Calculated properties

Na$_3$LiSr$_2$O$_4$ (space group Cm, No. 8) / HSE06+BSE / n(589 nm) with excitonic effects: 1.956